formula & space group & theory & remark & result \\
\hline
AlB2-type WB$_{2}$ & P6/mmm, no. 191 & optB88-vdW & - & density of states within about 0.4 eV of the Fermi energy 0.462 states/eV per atom \\
Mn4FeGa & C2/m & HSEsol & - & density of states within about 0.4 eV of the Fermi energy 0.469 states/eV per atom; spin polarization near the Fermi level -46.97 %; largest single-site spin moment (m$_{max}$) 4.124 Bohr magnetons \\
ZrTi$_{2}$O & Imma, no. 74 & MS0 & doubtful: the cells may differ in a second way, such as a distortion that only some of them made, so their differences needn't come from the stated change & density of states within about 0.4 eV of the Fermi energy 0.568 states/eV per atom; ΔH$_{mix}$ relative to Zr$_{3}$O (R$\bar{3}$c) and Ti$_{3}$O (R$\bar{3}$c) -32.42 meV atom⁻¹ \\
WMo$_{2}$AlC$_{2}$ & P6$_{3}$/mmc, no. 194 & r²SCAN & - & density of states within about 0.4 eV of the Fermi energy 0.641 states/eV per atom \\